| Formula | Symmetry | System | Functional | Volume per atom [Å3/atom] |
|---|---|---|---|---|
| GaAl5As6 | #156 | - | PBEsol | 23 |
| LiC2O2 | #12 | ε_biax = -1% in the (010) plane | r²SCAN | 11 |
| Sr2NF | #227 | - | PET-MAD-S 1.6 (machine-learned potential) | 19 |
| ordered CaS0.5Se0.5 | #123 | - | PBEsol | 24 |
| NiO2 | #166 | - | optPBE-vdW | 10 |
| InBr2I | #2 | at 2 GPa | HSE06+D3(BJ) | 31 |
| SrSnS2 | #26 | - | rVV10 | 27 |
| AgCuCl6 | P312 | - | HSE06 | 22 |